Simulation summary

- TiNbC2 [R-3m], neutral Ti-on-Nb antisite, 28-atom cell, from the pure elements: DFT (r2SCAN) formation enthalpy -0.72 eV
- Mo2S3Se [P21/m], sheet, 2 layers: DFT (LDA) ionisation energy 5.26 eV
- C49 Si2Ti(0 0 1) surface, slab thickness = 8.9 Å: DFT (PBEsol) (remark: doubtful) N(E) within ~0.2 eV of EF 0.354 states/eV per atom
- FeCoSi4 [R-3m]: DFT (r2SCAN) formation energy -0.24 eV per atom